Simulation summary

one Ar atom on free-standing monolayer h-BN with a 16-atom hole (four rings, fused as in pyrene) whose 10 rim atoms each carry one H, the relaxed defect's two sides differ, and one is called the upper, in its physisorption well on the way in from above / r2SCAN+rVV10 / z coordinate above the sheet's mid-plane -0.63 angstrom / in-plane distance from the defect centre 0.71 angstrom / Bader charge on Ar 0.00 e / distance from the guest Ar to the nearest H atom in the sheet 2.98 angstrom / maximum atomic displacement Δr$_{max}$ within the membrane 0.04 angstrom / total spin magnetic moment 0.00 Bohr magnetons